Computed values

Formula, Space group, Case, Theory, Result, experiment
Ba26TmO26N, Fm-3m, -, GGA-PBEsol, volume 20.4 Å³/atom, -
ScZrBi, I4/mmm, (001) surface, r2SCAN+rVV10, E_vac − EF 2.95 eV, -
ZnCN2, I-42d, -, r²SCAN, theoretical density 3.34 g/cm³; E_compound − E_competing phases -132 meV atom⁻¹; energy of cohesion 4.80 eV/atom, -
CaB6, Pm-3m, no spin, r²SCAN, shear modulus of elasticity 92.4 GPa; elastic modulus (E) 231 GPa, CaB6 (Pm-3m): Young's modulus = 451 GPa (298 K)